First-principles data

[r2SCAN+rVV10] vacuum-separated Hf₀.₅Zr₀.₅O₂ (110) slab containing 8 cation planes and constructed from the non-centrosymmetric orthorhombic structure (space group Pca2_1), polar axis c, Hf and Zr in alternate planes, with 5 H2O taken up on each face per 37 Å² cell (remark: not checked against measurements): in-plane surface stress τ in the direction of the 5.06 Å cell vector (positive in tension) = -1.01 N/m, surface stress perpendicular to the 5.06 Å cell edge (tensile positive) = -1.32 N/m, surface shear stress magnitude along the 5.06 Å cell vector = 0.00 N/m